Simulation summary

## monoclinic ZrO₂, H-Ca pair (Hᵢ–Ca_Zr), charge 0, spin 1/2, about C1 symmetry
DD-PBE0 on HSE06 geometries results
remark: this charge is never the stable one
net unpaired spin on all calcium atoms combined: 0.01 electrons
net unpaired spin on all hydrogen atoms combined: 0.00 electrons
net unpaired spin on all oxygen atoms combined: 1.03 electrons
net unpaired spin on all zirconium atoms combined: -0.04 electrons

## C-type Y₂O₃, Ge-Ca pair (Ge_Y–Ca_Y), charge +2, spin 1, on the Y site with 6 O at a mean 2.28 Å and the Y site with 6 O at a mean 2.28 Å, about C1 symmetry
PBEsol on HSE06 geometries results
net unpaired spin on all calcium atoms combined: 0.00 electrons
net unpaired spin on all germanium atoms combined: -0.01 electrons
net unpaired spin on all oxygen atoms combined: 2.05 electrons
net unpaired spin on all yttrium atoms combined: -0.04 electrons

## monoclinic Ga₂O₃, Li-Ca pair (Li_Ga–Ca_Ga), charge -2, spin 1/2, on the Ga site with 4 O at a mean 1.84 Å and the Ga site with 6 O at a mean 2.00 Å, about C1 symmetry
PBEsol on HSE06 geometries results
net unpaired spin on all calcium atoms combined: 0.00 electrons
net unpaired spin on all gallium atoms combined: -0.01 electrons
net unpaired spin on all lithium atoms combined: 0.00 electrons
net unpaired spin on all oxygen atoms combined: 1.01 electrons

## α-GaN, Mg-Ca pair (Mg_Ga–Ca_Ga), charge 0, spin 1, about C1 symmetry
DD-PBE0 on HSE06 geometries results
net unpaired spin on all calcium atoms combined: 0.09 electrons
net unpaired spin on all gallium atoms combined: -0.03 electrons
net unpaired spin on all magnesium atoms combined: 0.00 electrons
net unpaired spin on all nitrogen atoms combined: 1.95 electrons